First-principles data

Q: What does r²SCAN give for W substituting for V in Zr2TiVC4 (R3m) (1 in 4)?
A: The ΔE_sub is 0.47 eV.

Task: estimate the HSE result for Cu at the Ga position in LaAu5Ga2Sn (P4/mmm, tetragonal) (site fraction 1/8).
Answer: ΔE_sub 0.79 eV

Task: estimate the BEEF-vdW result for Sn at the As position (site 3 of 4) in InAl2As2Sb (P3m1, trigonal) (site fraction 1/12) (remark: doubtful: it includes the strain energy of another functional's geometry).
Answer: ΔE_sub 1.56 eV

Q: What does HSE give for As at the Te position (site 1 of 4) in TiMoTe4 (P-3m1, trigonal) (site fraction 1/24) (remark: doubtful: it includes the strain energy of another functional's geometry)?
A: The ΔE_sub is 0.79 eV.

Task: estimate the r2SCAN+SOC result for Ti at the Sc position (site 2 of 3) in Sc5Ir3 (P-1, triclinic) (site fraction 1/20) (remark: doubtful: it includes the strain energy of another functional's geometry).
Answer: ΔE_sub 0.60 eV

Q: What does N12 give for As substituting for Se (2-fold site) in Na2ZnGe2Se6 (Fmmm) (1 in 24) (remark: doubtful: it includes the strain energy of another functional's geometry)?
A: The ΔE_sub is 1.63 eV.

Q: What does HSE give for Te at the Se position in NiAs-type titanium monoselenide (P6_3/mmc, hexagonal) (site fraction 1/18)?
A: The ΔE_sub is 1.35 eV.

Q: What does MACE-MPA-0 (machine-learned potential) give for Y substituting for Lu (site 3 of 4) in Sr3Lu4O9 (R3) (1 in 8)?
A: The ΔE_sub is 0.29 eV.

Task: estimate the r²SCAN result for Mo at the Nb position in niobium digermanide (NbGe2) (P3_212, trigonal) (site fraction 1/9).
Answer: ΔE_sub 0.86 eV

Task: estimate the GGA-PBEsol result for Sb at the Te position (next to 3 Ba, 2 Ca and 1 Sr) in Ba2SrCaTe4 (P2/m, monoclinic) (site fraction 1/16).
Answer: ΔE_sub 2.44 eV

Q: What does HSE give for In substituting for Sn (site 1 of 2) in MgZnSn2As4 (I-4) (1 in 10)?
A: The ΔE_sub is 0.51 eV.

Q: What does r2SCAN+rVV10 give for Pb at the Mg position in Mg2Au9Ag (P4/mmm, tetragonal) (site fraction 1/4)?
A: The ΔE_sub is 2.21 eV.